Sr3CaCl8 (space group I4/mmm) by HSE12s → incompressibility 38 GPa